DFT results

compound, space group, case, method, result, observed
trigonal ordered Cd₀.₅Zn₀.₅Te, "P3m1, trigonal", -, PET-OMAD-S+D3(BJ) (machine-learned potential), frequency of the lowest Γ-point optical mode (negative values denote imaginary frequencies) 31.14 cm^-1, -
tetragonal RuCuBaYO₅, "P4mm, tetragonal", -, MACE-MPA-0 (machine-learned potential), frequency of the lowest Γ-point optical mode (negative values denote imaginary frequencies) 68.21 cm^-1, -
shcherbinaite (V₂O₅), -, at 0.5 GPa, PBE+D3(BJ), frequency of the lowest Γ-point optical mode (negative values denote imaginary frequencies) 67.33 cm^-1; ε∞ (isotropic average) 5.692; long-wavelength index of refraction (isotropic average) 2.386, "V2O5 (Pmmn) at ambient pressure: electronic permittivity = 4, refractive index = 2.42"
ZnGeHf2P4, I-4, -, PET-MAD-S 1.6 (machine-learned potential), frequency of the lowest Γ-point optical mode (negative values denote imaginary frequencies) 65.74 cm^-1, -
CsScOS, Pmm2, -, MACE-MPA-0 (machine-learned potential), frequency of the lowest Γ-point optical mode (negative values denote imaginary frequencies) 59.02 cm^-1, -
orthorhombic AlBi₂ScO₆, "Imm2, orthorhombic", -, MACE-MPA-0 (machine-learned potential), frequency of the lowest Γ-point optical mode (negative values denote imaginary frequencies) -63.92 cm^-1, -
monoclinic ZnMg₂Cl₆, "C2/m, monoclinic", -1% biaxial strain in the (001) plane, PBE+D3(BJ), frequency of the lowest Γ-point optical mode (negative values denote imaginary frequencies) 86.95 cm^-1; ε∞ (isotropic average) 3.115; long-wavelength index of refraction (isotropic average) 1.765, -
monoclinic LiAsF₄, "C2/m, monoclinic", -, r2SCAN+D3(BJ), frequency of the lowest Γ-point optical mode (negative values denote imaginary frequencies) -292.1 cm^-1, -
rhombohedral ordered Hg₀.₅Zn₀.₅Se₀.₅Te₀.₅, "R3m, rhombohedral", -1.2% biaxial strain in the (0001) plane, PET-OMAD-S+D3(BJ) (machine-learned potential), frequency of the lowest Γ-point optical mode (negative values denote imaginary frequencies) 23.68 cm^-1, -
orthorhombic NbMoSe₄, "Cmmm, orthorhombic", -, SevenNet-l3i5 (machine-learned potential), frequency of the lowest Γ-point optical mode (negative values denote imaginary frequencies) -84.34 cm^-1, -
TaP, P-6m2, -, DFT-PBE, frequency of the lowest Γ-point optical mode (negative values denote imaginary frequencies) 330.3 cm^-1, -
cubic AlLaO₃, "Pm3̄m, cubic", +1.5% biaxial strain in the (111) plane, DFT-PBE, frequency of the lowest Γ-point optical mode (negative values denote imaginary frequencies) 105.2 cm^-1, -